{"formula": "antipolar orthorhombic (Pbca) HfO2 with Sc on 6.25% of the cation sites and compensating vacancies on 1.56% of the O sites", "case": "clamped to the polar phase's (111) plane at +1% biaxial strain, in its own lowest orientation, one quasi-random Hf30Sc2O63 cell", "xc": "r²SCAN+rVV10", "effective coordination number of Sc": 6.3, "mean bond length of Sc [Å]": 2.151, "effective coordination number of Hf": 6.8, "mean bond length of Hf [Å]": 2.139, "effective coordination number of O": 3.4, "mean bond length of O [Å]": 2.139}